Calculated properties

compound & space group & case & theory & remark & result \\
\hline
Ru & P63/mmc & 1/3[1-100](0001) slip, under 3% tensile strain along the plane's normal, counting the work against that constant stress & LDA on r2SCAN geometries & not checked against measurements & unstable stacking fault energy γ_usf with relaxation only normal to the slip plane 874 mJ/m²; GSFE at full slip (normal relaxation only) 545 mJ/m² \\
gallium arsenide (GaAs) & P63mc & 1/3[-12-10](10-10) slip, between atomic planes 1.15 Å apart, between its closer planes & DFT-r2SCAN & not checked against measurements & unstable stacking fault energy γ_usf with relaxation only normal to the slip plane 1812 mJ/m²; fractional slip displacement at the energy maximum, relaxed only along the plane normal 0.5; maximum restoring stress, relaxation along the plane normal only 21.75 GPa \\
platinum silicide (PtSi) & Pnma & slip along [001] on the (010) plane, between atomic planes 1.80 Å apart, axes b < a < c & RPBE on r2SCAN geometries & not checked against measurements & unstable stacking fault energy γ_usf with relaxation only normal to the slip plane 1424 mJ/m² \\
cobalt silicide (CoSi2) & Fm-3m & slip along [100] on the (001) plane, between atomic planes 1.33 Å apart & DFT-r2SCAN & not checked against measurements & unstable stacking fault energy γ_usf with relaxation only normal to the slip plane 2098 mJ/m²; fractional slip displacement at the energy maximum, relaxed only along the plane normal 0.27; maximum restoring stress, relaxation along the plane normal only 23.72 GPa \\
GaN & P63mc & slip by 1/3[1-100] on (0001), in the glide set & HSE06 on r2SCAN geometries & not checked against measurements & unstable stacking fault energy γ_usf with relaxation only normal to the slip plane 1946 mJ/m²; GSFE at full slip (normal relaxation only) 71.1 mJ/m² \\
aluminum nitride (AlN) & F-43m & 1/2[1-10](110) slip & HSE06 on r2SCAN geometries & not checked against measurements & unstable stacking fault energy γ_usf with relaxation only normal to the slip plane 3471 mJ/m² \\
aluminum antimonide (AlSb) & F-43m & 1/2[1-10](111) slip, in the shuffle set, with 2×10²⁰ free electrons per cm³ & LDA on r2SCAN geometries & not checked against measurements & unstable stacking-fault energy, also relaxed sideways 703 mJ/m² \\
Ti & P63/mmc & 1/3[-12-10](10-11) slip & DFT-r2SCAN & not checked against measurements; this method probably overstates the magnetism & unstable stacking fault energy γ_usf with relaxation only normal to the slip plane 872 mJ/m²; fractional slip displacement at the energy maximum, relaxed only along the plane normal 0.5; maximum restoring stress, relaxation along the plane normal only 10.36 GPa \\
zinc telluride (ZnTe) & F-43m & 1/2[1-10](110) slip & HSE06 on r2SCAN geometries & not checked against measurements & unstable stacking fault energy γ_usf with relaxation only normal to the slip plane 830 mJ/m² \\
indium phosphide (InP) & F-43m & 1/2[1-10](111) slip, in the shuffle set, with 10×10²⁰ free holes per cm³ & PBEsol on r2SCAN geometries & not checked against measurements & unstable stacking-fault energy, also relaxed sideways 769 mJ/m² \\
intermetallic IrAl & Pm-3m & slip along [001] on the (110) plane, under 3% tensile strain along the plane's normal, counting the work against that constant stress & DFT-r2SCAN & not checked against measurements & unstable stacking-fault energy, also relaxed sideways 551 mJ/m²; normalised shear displacement at the peak of the γ-line, relaxed laterally and along the normal 0.74 \\
zinc selenide (ZnSe) & F-43m & 1/6[11-2](111) slip, in the glide set, with 10×10²⁰ free holes per cm³ & HSE06 on r2SCAN geometries & not checked against measurements & unstable stacking fault energy γ_usf with relaxation only normal to the slip plane 590 mJ/m²; GSFE at full slip (normal relaxation only) 11.2 mJ/m² \\
Si & Fd-3m & 1/2[1-10](111) slip, in the shuffle set, with 10×10²⁰ free electrons per cm³ & DFT-r2SCAN & not checked against measurements & unstable stacking-fault energy, also relaxed sideways 1502 mJ/m²; normalised shear displacement at the peak of the γ-line, relaxed laterally and along the normal 0.5 \\
titanium carbide (TiC) & Fm-3m & 1/2[1-10](110) slip, under 2% compressive biaxial strain in the plane & DFT-r2SCAN & not checked against measurements & unstable stacking fault energy γ_usf with relaxation only normal to the slip plane 2614 mJ/m²; fractional slip displacement at the energy maximum, relaxed only along the plane normal 0.5; maximum restoring stress, relaxation along the plane normal only 29.35 GPa \\
indium arsenide (InAs) & F-43m & 1/2[1-10](111) slip, in the shuffle set, under 3% compressive strain along the plane's normal, counting the work against that constant stress & LDA on r2SCAN geometries & not checked against measurements & unstable stacking-fault energy, also relaxed sideways 620 mJ/m² \\
Cd & P63/mmc & 1/3[1-100](0001) slip & LDA on r2SCAN geometries & not checked against measurements & unstable stacking fault energy γ_usf with relaxation only normal to the slip plane 81.3 mJ/m²; GSFE at full slip (normal relaxation only) 68.3 mJ/m² \\
zinc oxide (ZnO) & P63mc & 1/3[1-100](0001) slip, in the glide set, under 2% tensile biaxial strain in the plane & HSE06 on r2SCAN geometries & not checked against measurements & unstable stacking fault energy γ_usf with relaxation only normal to the slip plane 942 mJ/m²; GSFE at full slip (normal relaxation only) 117 mJ/m² \\
NiSi2 & Fm-3m & slip by [100] on (001), between atomic planes 1.35 Å apart & DFT-r2SCAN & not checked against measurements & unstable stacking-fault energy, also relaxed sideways 1595 mJ/m²; normalised shear displacement at the peak of the γ-line, relaxed laterally and along the normal 0.38 \\
Zr & P63/mmc & 1/3[-12-10](10-10) slip & PBEsol on r2SCAN geometries & not checked against measurements & unstable stacking fault energy γ_usf with relaxation only normal to the slip plane 191 mJ/m² \\
BN & F-43m & 1/2[1-10](111) slip, in the shuffle set, under 2% compressive biaxial strain in the plane & DFT-r2SCAN & not checked against measurements & unstable stacking fault energy γ_usf with relaxation only normal to the slip plane 7531 mJ/m²; fractional slip displacement at the energy maximum, relaxed only along the plane normal 0.5; maximum restoring stress, relaxation along the plane normal only 97.92 GPa \\
aluminum arsenide (AlAs) & F-43m & 1/2[1-10](111) slip, in the shuffle set, under 3% compressive strain along the plane's normal, counting the work against that constant stress & HSE06 on r2SCAN geometries & not checked against measurements & unstable stacking fault energy γ_usf with relaxation only normal to the slip plane 1226 mJ/m² \\
C & Fd-3m & 1/6[11-2](111) slip, in the glide set, with 2×10²⁰ free holes per cm³ & PBEsol on r2SCAN geometries & not checked against measurements & unstable stacking fault energy γ_usf with relaxation only normal to the slip plane 5449 mJ/m²; GSFE at full slip (normal relaxation only) 248 mJ/m² \\
titanium boride (TiB2) & P6/mmm & 1/3[11-20](0001) slip, between atomic planes 1.61 Å apart & RPBE on r2SCAN geometries & not checked against measurements & unstable stacking-fault energy, also relaxed sideways 3052 mJ/m² \\
cadmium selenide (CdSe) & F-43m & 1/6[11-2](111) slip, in the glide set, beside an intrinsic fault, as in twinning & DFT-r2SCAN & not checked against measurements & unstable stacking energy measured from the perfect lattice, with relaxation only perpendicular to the slip plane 575 mJ/m²; fractional slip displacement at the energy maximum, relaxed only along the plane normal 0.5; maximum restoring stress, relaxation along the plane normal only 7.68 GPa; generalised planar fault energy at full slip, measured from the fault-free crystal, with relaxation restricted to the normal direction 1.3 mJ/m² \\
intermetallic CuAu & P4/mmm & 1/6[11-2](111) slip & RPBE on r2SCAN geometries & not checked against measurements; the energy rises all the way to the end & unstable stacking fault energy γ_usf with relaxation only normal to the slip plane 175 mJ/m² \\
SiC & F-43m & 1/2[1-10](111) slip, in the shuffle set, under 2% compressive biaxial strain in the plane & HSE06 on r2SCAN geometries & not checked against measurements & unstable stacking-fault energy, also relaxed sideways 3705 mJ/m² \\
AlP & F-43m & slip by 1/2[1-10] on (111), in the glide set & HSE06 on r2SCAN geometries & not checked against measurements & unstable stacking fault energy γ_usf with relaxation only normal to the slip plane 4514 mJ/m² \\
molybdenum silicide (MoSi2) & I4/mmm & 1/2[1-11](110) slip, between atomic planes 2.20 Å apart, under 3% compressive strain along the plane's normal, counting the work against that constant stress & PBEsol on r2SCAN geometries & not checked against measurements & unstable stacking-fault energy, also relaxed sideways 2203 mJ/m² \\
zirconium silicide (ZrSi2) & Cmcm & slip along [100] on the (001) plane, between atomic planes 1.83 Å apart, axes c < a < b & LDA on r2SCAN geometries & not checked against measurements & unstable stacking-fault energy, also relaxed sideways 1427 mJ/m² \\
tungsten carbide (WC) & P-6m2 & 1/3[2-1-10](01-11) slip & RPBE on r2SCAN geometries & not checked against measurements & unstable stacking fault energy γ_usf with relaxation only normal to the slip plane 3304 mJ/m² \\
Ni3Ga & Pm-3m & slip by 1/6[11-2] on (111), between atomic planes 2.04 Å apart & LDA on r2SCAN geometries & not checked against measurements & unstable stacking fault energy γ_usf with relaxation only normal to the slip plane 239 mJ/m²; GSFE at full slip (normal relaxation only) 186 mJ/m² \\
beryllium oxide (BeO) & P63mc & 1/3[1-100](0001) slip, in the glide set, under 2% tensile biaxial strain in the plane & PBEsol on r2SCAN geometries & not checked against measurements & unstable stacking fault energy γ_usf with relaxation only normal to the slip plane 1478 mJ/m²; GSFE at full slip (normal relaxation only) 95.0 mJ/m² \\